Task: estimate the DFT (r2SCAN) result for MnNa2O2 in P-3m1, trigonal.
Answer: magnetic moment per atom 0.86 Bohr magnetons per atom

Task: estimate the hybrid DFT (HSE06) result for Ti2ZnPb in P4/mmm (on the lattice of Ti2ZnGa).
Answer: computed bandgap energy 0.00 eV

Task: estimate the DD-RSH-CAM result for BaClBr in R-3m.
Answer: computed bandgap energy 7.84 eV

Q: What does DFT (PBEsol) give for Au2HPS4 in P1, triclinic ((001)-plane biaxial strain: +2%)?
A: The V/N is 22.4 A^3/atom.

Q: What does HSE12+SOC give for Nb3ZrC2N2 in P3m1, trigonal (in the TaNb3C2N2 lattice)?
A: The N(E) within ~0.2 eV of EF is 0.404 states/eV per atom.

Task: estimate the hybrid DFT (HSE06) result for Ba2SrCaSe4 in P2/m.
Answer: computed Eg^dir 2.850 eV

Task: estimate the GW (G0W0@HSE06) result for Ga3AlP2As2 in Cm.
Answer: computed bandgap energy 2.16 eV

Q: What does DFT (PBEsol) give for copper molybdate-III (remark: not the ground state; without LO-TO splitting)?
A: The highest-frequency Γ mode without LO–TO splitting is 841 1/cm.

Q: What does DFT (PBEsol) give for Na2CsSb in Fm-3m, cubic (remark: doubtful)?
A: The mean electronic dielectric constant ε∞ is 9.897 and the n_avg (long-wavelength limit, mean over directions) is 3.146.

Task: estimate the DFT (PBEsol) result for Ba4PBiO in I4mm, tetragonal (strained +0.75% in shear between [100] and [001]).
Answer: lowest zone-center optical phonon frequency (negative if imaginary) 25.24 1/cm

Task: estimate the DFT (r2SCAN) result for Ag2Cu in Fmmm, orthorhombic (remark: doubtful: the cells may differ in a second way, such as a distortion that only some of them made, so their differences needn't come from the stated change).
Answer: N(E) within ~0.4 eV of EF 0.264 states/eV per atom and highest Γ-point phonon frequency of the simulation cell 186.8 1/cm

Task: estimate the PET-OMAD-S (machine-learned potential) result for Cd2ZnHgTe4 in Pmm2, orthorhombic.
Answer: transverse acoustic velocity vT in polycrystalline form 1.526 km s⁻¹ and elastic Debye temperature θD 159.6 K